Calculations on MoSSe (Pm) with HSE06 yield a calculated smallest direct gap of 1.587 eV.